At the SevenNet-l3i5 (machine-learned potential) level, MnPtNi₆ in No. 123 shows an elastic constant C44 of 101.9 GPa.